Computed values

amorphous SiO2 with 4.1 F atoms/nm², surface O atom (bonded to 2 Si, and to Hf of the adsorbate; 0.5 Å below the adsorbate-free surface's top heavy atom) beside intact adsorbed Hf(OMe)4, areal coverage of 0.69 per square nanometer
functional: PBEsol ΔSCF on r2SCAN+rVV10 geometries
remark: its lab check passed, but had no case like this; one small patch, and a learned potential made the glass; the surface is metastable, as it has a lower form; at best metastable, as a reacted form is lower
O 1s binding energy (referenced to the vacuum level of the adsorbate-free surface, calibrated to one measured line): 538.53 eV
O 1s chemical shift referenced to the substrate's own O 1s line: -0.25 eV